| crystal | space group | system | method | remark | result | lab value |
|---|---|---|---|---|---|---|
| CuAu-ordered GaP$_{0.5}$As$_{0.5}$ | - | (001) biaxial strain, ε = +2% | GGA-PBEsol | - | wavenumber of the lowest-lying optical phonon at the Brillouin zone centre (negative if imaginary) 87.31 1/cm | - |
| hafnium tin telluride HfSnTe₄ | #164 | at 2 GPa | DFT-LDA | - | theoretical band-gap energy 0.0 eV | - |
| GaBPAs | R3m | biaxially strained by +2.4% in the (0001) plane, cell otherwise fixed | GGA-PBEsol | - | wavenumber of the lowest-lying optical phonon at the Brillouin zone centre (negative if imaginary) 98.73 1/cm | - |
| Ca$_{3}$HgO | Pm$\bar{3}$m | in the Ca$_{3}$ZnO lattice | GGA-PBEsol | - | B$_{0}$ 58 GPa | - |
| MnRu$_{2}$PdCo$_{2}$ | P4mm | - | GGA-PBEsol | not the ground state | V/N 12 A^3/atom | - |
| Si$_{6}$S$_{5}$ | C2/m | - | GGA-PBEsol | - | mean bond length between the Si site and its 5 nearest neighbours 2.460 Å | - |
| C$_{8}$H$_{12}$O$_{4}$ | P$\bar{1}$ | - | r2SCAN+D3(BJ)-ATM | doubtful | effective mass of electrons 4.50 m_0 | - |
| WSSe | P$\bar{6}$m2 | - | rev-vdW-DF2 | - | hole eff. mass (directional harmonic avg.) 0.770 m_0 | - |
| carbon bisulfide (CS$_{2}$) | Cmce | - | evGW@r2SCAN | - | theoretical band-gap energy 6.9 eV | - |
| Hf2SiGe3 | C2 | - | PET-OMAD-S (machine-learned potential) | - | isotropic shear modulus μ (Hill approximation) 82.90 GPa; Hill-averaged Young's modulus 202.9 GPa; Voigt-Reuss-Hill Poisson ratio ν$_{VRH}$ 0.224; v$_{L}$ (polycrystal) 4.857 km/s; S-wave velocity of the polycrystalline material 2.898 km/s; elastic Debye temperature θ$_{D}$ 372.1 K | - |
| Mg7MnO8 | P4/mmm | - | GGA-PBEsol | - | reflectivity at 589 nm 9.480 %; RI at 589 nm 1.890; optical extinction coefficient at a wavelength of 589 nm 0.002; RI at 193 nm 2.005; optical extinction coefficient at a wavelength of 193 nm 0.491 | - |
| PtPdGe$_{2}$ | Pmn2$_{1}$ | (001) biaxial strain, ε = +1.5% | r2SCAN meta-GGA | - | DOS within ~0.2 eV of E$_{F}$ 0.244 states/eV per atom; strain energy 4.775 meV per atom; direction-averaged in-plane stress σ$_{ip}$ (positive for tension) 3.068 GPa | - |
| Cu$_{3}$Bi | I4/mmm | in the Ni$_{3}$Bi lattice | r2SCAN meta-GGA | - | average nearest-neighbor distance ⟨d$_{NN}$⟩ 2.666 Å; mean bond length between the Cu site and its 12 nearest neighbours 2.676 Å | - |
| Ru$_{4}$Ni | I4/m | - | r2SCAN meta-GGA | doubtful: it includes the strain energy of another functional's geometry | ΔH$_{f}$ 0.3 eV/atom | - |
| InCuPbS3 | Cmcm | - | GGA-PBEsol | - | hole eff. mass (directional harmonic avg.) 1.322 m_0 | - |
| cobalt metal (Co) | P4$_{1}$32 | (001) biaxial strain, ε = -3.6% | GGA-PBEsol | - | D$_{calc}$ 9.546 g/cm^3; average nearest-neighbor distance ⟨d$_{NN}$⟩ 2.284 Å; shortest Co nearest-neighbour distance 2.216 Å; longest Co–neighbour distance in the first coordination sphere 2.637 Å; strain perpendicular to the (001) plane 4.068 % | unstrained Co (hexagonal, P63/mmc): density = 8.89 g/cm³ (293 K) |
| CoRhNi$_{4}$Zn$_{2}$C$_{2}$ | I4/mmm | - | GGA-PBEsol | - | elastic stiffness c33 471.4 GPa; elastic stiffness c44 69.63 GPa; Voigt-Reuss-Hill Poisson ratio ν$_{VRH}$ 0.330; v$_{L}$ (polycrystal) 6.354 km/s; S-wave velocity of the polycrystalline material 3.202 km/s; elastic Debye temperature θ$_{D}$ 485.9 K | - |
| NiPt | Amm2 | -0.5% uniaxial strain parallel to [001] | MEAM (force field) | - | V/N 13 A^3/atom | - |
| Zn$_{2}$PbSe$_{4}$ | I$\bar{4}$2m | - | GGA-PBEsol | - | Voigt-Reuss-Hill Poisson ratio ν$_{VRH}$ 0.264; v$_{L}$ (polycrystal) 2.949 km/s; S-wave velocity of the polycrystalline material 1.670 km/s; elastic Debye temperature θ$_{D}$ 188.7 K | - |
| Rh5TlAl4 | P4/mmm | - | BEEF-vdW | - | theoretical band-gap energy 0.0 eV | - |
| TiFe$_{2}$Cd | P4/mmm | - | r2SCAN meta-GGA | doubtful: it relaxed to a cell whose proportions differ from the given one's by over 8% | B$_{0}$ 110 GPa | - |
| AlGa$_{4}$NP$_{4}$ | P1 | (001) biaxial strain, ε = -2.4% | AK13 | - | theoretical band-gap energy 2.4 eV | - |
| Co$_{3}$Pt$_{4}$Cu$_{5}$ | P3m1 | +1.5% uniaxial strain parallel to [11$\bar{2}$0] | GGA-PBEsol | - | average Poisson strain -0.458 % | - |
| Au$_{9}$In$_{3}$Bi$_{2}$Sb | R3 | at a pressure of 4 GPa | DFT-LDA | - | theoretical band-gap energy 0.0 eV | - |